Calculated properties

When a free-standing (001) film of 6 cation layers cut from polar orthorhombic (Pca21) Hf0.5Zr0.5O2 (polar axis c, Hf and Zr in alternate planes, 1×2 cell, with 2 × (OH⁻ added on the positive face and H⁺ added on the negative face), doped with 1 Sr for Hf and 1 O vacancy per 53 Å² cell, dopants in the outermost cation layer at the polarization's negative face) is calculated with PBEsol on r2SCAN+rVV10 geometries (remark: not checked against measurements), the solution energy (taking up rock-salt SrO and giving off monoclinic HfO2) is -1.535 eV per Sr.
When a slab model of the tetragonal ZrO2 (101) surface (P42/nmc, free-standing, 6 cation layers) (indexing cell: 3.6 × 3.6 × 5.2 Å, surfaces: bare, defects per 45 Å² cell: 1 Sr_Zr and 1 V_O, dopant position: outermost cation layer) is calculated with one-shot HSE06 on r2SCAN+rVV10 orbitals and geometries (remark: not checked against measurements), the solution energy (taking up rock-salt SrO and giving off monoclinic ZrO2) is -1.907 eV per Sr.